- ZrHf5N6 (P-6m2, No. 187), ε_biax = -1.2% in the (11-20) plane: DFT (PBE) (11-20) out-of-plane strain 0.639 %
- Sn3GeS8 (P2/m, No. 10): PBE+D3(BJ) mean distance d_avg of the 3 nearest atoms from the S site 2.542 Å
- Zr3HfS8 (R-3m, No. 166): DFT (PBEsol) average volume per atom 18.4 Å³/atom
- stannite CdCu2GeSe4, ε_biax = -2.4% in the (001) plane: DFT (PBEsol) energy relative to the unstrained structure 6.029 meV per atom